Simulation summary

With ωB97M-V//r2SCAN+rVV10, we obtain for the etch step (*NH)(*O)2SiF + H2O(g) → (*O)2SiF(OH)···*NH2 (H2O adding across the Si-N back bond; NH in place of one of the site's O neighbours) on OH-covered SiO$_{2}$ (101) surface (α-cristobalite model) with 4.9 (Si-O)3Si-OH groups per nm² (1.63 nm² surface cell) (remark: r2SCAN+rVV10 missed its lab check on barriers) an activation energy from the adsorbed state of 1.63 eV, a TS energy relative to separated reactants of 1.00 eV and an energy barrier for the back reaction of 1.16 eV. With rev-vdW-DF2//r2SCAN+rVV10, we obtain for the reaction SiCl4(g) → SiCl3* + Cl* (dissociative adsorption; SiCl3 goes to the Ge rest atom and Cl to the Ge adatom) at an adatom and the nearest rest atom (bare Ge and bare Ge) on bare Ge(111)-(2×2) surface with adatoms (1.66 nm² surface cell) (remark: r2SCAN+rVV10 missed its lab check on barriers) an activation energy from the adsorbed state of 0.57 eV, a transition state energy with respect to the isolated reactants of 0.13 eV, an activation energy for the back reaction of 1.17 eV and a ΔE‡_overall, largest rise from any state to a subsequent one of 0.57 eV.